Simulation summary

Compound & System & Functional & Remark & Result \\
\hline
bare Ru(0001) surface & reaction [C2H5O]* + Ru(dmbd)(CO)3 → [C2H5O]Ru(dmbd)(CO)2* + CO (Ru(dmbd)(CO)3 = tricarbonyl(2,3-dimethylbutadiene)ruthenium) at a full inhibitor layer of ethanol (bound by EtOH → C2H5O* + ½ H2; 5.7 per nm²), less one molecule per cell,, cell footprint 1.57 nm² & r2SCAN+rVV10 & not checked against measurements & reaction energy with the products still adsorbed, referenced to the separated reactants -1.66 eV; ΔE, separated reactants → separated products -0.36 eV \\
fluorine-doped silicate glass (SiOF) with 7 at% F (Si36F8O68 supercell) & reaction Si-O + HF → Si-F + H-O of one molecule with one Si-O bond, attack on the Si of an SiO4 unit at one 1.63 Å bond chosen for a low saddle point, leaving O shared by 2 Si with a bridging angle of 132° & PBE0-D3(BJ) on r2SCAN+rVV10 geometries & the same calculation in r2SCAN+rVV10 missed its lab check on reaction energies; the glass is a bond-switching model & ΔE_rxn (vs. free molecule + empty glass, negative = favourable) 0.20 eV \\
amorphous Si3N4 with surface densities of 4.3 NH2 and 4.3 NH per nm² & reaction NH2* + ethanedithiol → C2H5S2* + NH3 (ethanedithiol = 1,2-ethanedithiol), cell footprint 1.16 nm² & rev-vdW-DF2//r2SCAN+rVV10 & not checked against measurements; its edge-sharing tetrahedra may be unusually reactive; one patch of a glass that a learned potential made; the gaseous product is hardly bound there; the slab has a lower form & reaction energy with the products still adsorbed, referenced to the separated reactants 0.05 eV \\
reaction Al(hfac)(CH3)* → Al(hfac)* + CH3* on Rh(211) & hfac: hexafluoroacetylacetonate & optB88-vdW//rev-vdW-DF2 & this method puts whole depositions too far uphill & ΔE_rxn (species adsorbed separately) -0.44 eV \\
loss of one H atom from adsorbed CH2OH to the Ir(211) surface, leaving HCHO* and H* & - & RPBE//rev-vdW-DF2 & not checked against measurements & ΔE_rxn (species adsorbed separately) -0.49 eV \\
Cu(111) with a terrace Cl density of 4.6 per nm² & etch step *CuCl + *Cl → CuCl2(g) (the Cu is an adatom, and takes Cl from the terrace), simulation cell with a 0.88 nm² cross-section parallel to the surface & r2SCAN+rVV10 & not checked against measurements; the open-shell product is less sure & reaction energy to the separated products 3.15 eV; product desorption energy 3.47 eV \\
Ti(C6H6)2 dissociation into Ti(C6H6) and C6H6 on the Al-terminated (110) surface of γ-TiAl & - & RPBE//rev-vdW-DF2 & this method puts whole depositions too far uphill; may include the slab's own magnetism & ΔE_rxn (species adsorbed separately) -1.40 eV \\
decomposition of the MoF adsorbate to Mo and F adatoms on molybdenum (110) & - & rev-vdW-DF2 & this method puts whole depositions too far uphill & ΔE_rxn (species adsorbed separately) 0.16 eV \\
amorphous Al2O3 with 7.2 OH per nm², carrying the product of Mo(cht)(CO)3 → Mo(cht)(CO)2* + CO & reaction Mo(cht)(CO)2* + H2 → MoH(CO)2(cht·H)*, cell footprint 1.11 nm² & ωB97M-V//r2SCAN+rVV10 & not checked against measurements; one patch of a glass that a learned potential made; the slab has a lower form & reaction energy with the products still adsorbed, referenced to the separated reactants 0.57 eV \\
amorphous Si40C44H60 (SiC:H, [H] = 42 at.%) & reaction Si-C + H2O → Si-OH + H-C of one molecule with one Si-C bond, at one 1.91 Å bond picked for a low product, with the attacked Si bonded to 1 H and 3 C, and the leaving C to 1 H and 3 Si at angles of 101°, 103° and 131° to the bond & PBE0-D3(BJ) on r2SCAN+rVV10 geometries & the same calculation in r2SCAN+rVV10 missed its lab check on reaction energies; the glass is a bond-switching model & ΔE_rxn (vs. free molecule + empty glass, negative = favourable) -1.56 eV \\
bare W(110) surface & reaction SiH3(NSi2H6) → SiH3* + NSi2H6*, cell footprint 1.13 nm² & rev-vdW-DF2//r2SCAN+rVV10 & not checked against measurements; other bonds change too & reaction energy with the products still adsorbed, referenced to the separated reactants -5.55 eV \\
SiCl3CH3(ads) → SiCl2CH3(ads) + Cl(ads) on Si-terminated NbSi2(10-12) & - & r2SCAN+rVV10//rev-vdW-DF2 & not checked against measurements & ΔE_rxn (species adsorbed separately) -0.99 eV \\
surface step AlH(CH3)2I* + Cu* ⟶ Al(CH3)2I* + CuH* on θ-CuAl2(001) terminated by Al & - & r2SCAN+rVV10//rev-vdW-DF2 & this method puts whole depositions too far uphill; the surface itself rearranges & ΔE_rxn (species adsorbed separately) 0.01 eV \\
the reaction CCCHCO* → CHCC* + CO* on Si-terminated CoSi2(111) & - & RPBE//rev-vdW-DF2 & not checked against measurements & ΔE_rxn (species adsorbed separately) -0.37 eV \\
amorphous InGaZnO4 with 6.9 OH per nm² & reaction O-H* + O-Si(SiCl3)Cl2* → (O)2Si(SiCl3)Cl* + HCl (later ligand exchange; following O-H* + Si2Cl6 → O-Si(SiCl3)Cl2* + HCl; the grafted Si is bonded to one O of the surface; SiCl3 = trichlorosilyl), 1.16 nm² cell & HSE06-D3(BJ)//r2SCAN+rVV10 & not checked against measurements; may be largely strain; one patch of a glass that a learned potential made & reaction energy to the separated products 0.28 eV; reaction energy to the adsorbed products, before desorption -0.21 eV; desorption energy of the gaseous product 0.50 eV \\
α-cristobalite SiO2(101) slab terminated by single silanols at a coverage of 4.9 nm⁻² & reaction O-H* + Ru(EtCp)2 → O-Ru(EtCp)* + EtCpH (Ru(EtCp)2 = bis(ethylcyclopentadienyl)ruthenium) at a full inhibitor layer of (dimethylamino)trimethylsilane (bound by SiMe3(NMe2) + H* → SiC3H9* + C2H7N; 2.5 per nm²), less one molecule per cell,, cell footprint 1.63 nm² & r2SCAN+rVV10 & not checked against measurements; the separated products may be too high & ΔE, separated reactants → separated products 1.94 eV \\
bond-breaking step that turns adsorbed CH3CH(CH3)OH into adsorbed CH3CH(CH3)O plus hydrogen adatom on N/Ti-terminated TiN(100) & - & r2SCAN+rVV10//rev-vdW-DF2 & not checked against measurements & ΔE_rxn (species adsorbed separately) -0.47 eV \\
clean C54-TiSi2(001) & reaction SiMe2(NMe2)2 → SiMe2(NMe2)* + NMe2* (with further changes of bonds; SiMe2(NMe2)2 = bis(dimethylamino)dimethylsilane), cell footprint 1.57 nm² & r2SCAN+rVV10 & not checked against measurements; other bonds change too; the slab has a lower form & reaction energy with the products still adsorbed, referenced to the separated reactants -1.82 eV \\
amorphous phase of Ta2O5 & reaction Ta-O + HF → Ta-F + H-O of one molecule with one Ta-O bond, single site chosen for a low-energy product: bond length 1.89 Å, Ta under attack with 6 O neighbors, departing O with 2 Ta neighbors and a bond angle of 151° & PBE0-D3(BJ) on r2SCAN+rVV10 geometries & the same calculation in r2SCAN+rVV10 missed its lab check on reaction energies; a learned potential made the glass; other bonds change too; the search is unsure in glasses with a metal; the molecule splits at another bond first; the attacked bond doesn't fully break & ΔE_rxn (vs. free molecule + empty glass, negative = favourable) -1.14 eV \\
OSG (SiCOH) with one methyl group per three Si atoms (modeled as Si30C10O55H30) & reaction Si-O + H2 → Si-H + H-O of one molecule with one Si-O bond, attack at Si bearing 3 O and 1 C, leaving O attached to 2 Si with a bond angle of 145°, at one 1.63 Å bond selected for a low-energy product & r2SCAN+rVV10 & this method missed its lab check on reaction energies; the glass is a bond-switching model & ΔE_rxn (vs. free molecule + empty glass, negative = favourable) 0.70 eV \\
elementary step MoO(NH3)(OH)* → MoO(NH2)(OH)* + H* on β-Mo2N(001) (Mo/N termination) & - & rev-vdW-DF2 & this method puts whole depositions too far uphill & ΔE_rxn (species adsorbed separately) -0.36 eV \\
amino-functionalized HfO2(001) (monoclinic phase, μ-NH2 coverage 3.8/nm², μ-OH coverage 3.8/nm²) & reaction NH2* + BuSH → SBu* + NH3 (BuSH = butanethiol), cell footprint 1.06 nm² & r2SCAN+rVV10 & not checked against measurements; the slab has a lower form & reaction energy with the products still adsorbed, referenced to the separated reactants -0.65 eV; ΔE, separated reactants → separated products -0.08 eV; E(separated products) − E(separated reactants), with the surface annealed -0.25 eV; desorption energy of the gaseous by-product 0.56 eV \\
amorphous porous organosilicate (SiCOH) with a 2:3 molar ratio of methyl groups to silicon (Si27C18O45H54 structural model) & reaction Si-O + HBr → Si-Br + H-O of one molecule with one Si-O bond, on average for 3 bonds taken as representative & r2SCAN+rVV10 & this method missed its lab check on reaction energies; the glass is a bond-switching model & ΔE_rxn (vs. free molecule + empty glass, negative = favourable) 0.29 eV \\
H–I bond cleavage in adsorbed HI, leaving H* and I*, on TaSi2(10-12) with Si termination & - & r2SCAN+rVV10//rev-vdW-DF2 & not checked against measurements; the surface itself rearranges & ΔE_rxn (species adsorbed separately) -1.85 eV \\